DFT results

| crystal | symmetry | theory | remark | formation energy [eV per atom] |
|---|---|---|---|---|
| NbAl2 | I4/mmm, No. 139 | PET-OMat-S (machine-learned potential) | - | -0.14 |
| InGa2Sb3 | P3m1 | PET-OMAD-S (machine-learned potential) | - | -0.09 |
| Cu3MnVSb4 | P63/mmc, No. 194 | GGA-PBE | - | -0.05 |
| GdErSe3 | Pnma, No. 62 | PBE+U | - | -2.12 |
| RbLiO | P63/mmc, No. 194 | optB88-vdW | - | -1.60 |
| LiY3Pd2Cd2 | R-3m, No. 166 | revPBE | - | -0.32 |
| Hg5S4Se | I-4m2 | RPBE | - | -0.29 |
| In2B4N5P | P3m1, No. 156 | PET-MAD-S 1.6 (machine-learned potential) | doubtful: it includes the strain energy of another functional's geometry | 0.35 |
| SnMoO4 | Cmmm | GGA-PBE | - | -1.67 |
| La2CoHfO6 | P4/mmm, No. 123 | AM05 | doubtful: it includes the strain energy of another functional's geometry | -2.90 |
| Ga2SbBi | P4mm, No. 99 | PBE+D3(BJ) | - | 0.02 |
| Cu2AuAl | Fm-3m | MACE-MPA-0 (machine-learned potential) | - | -0.17 |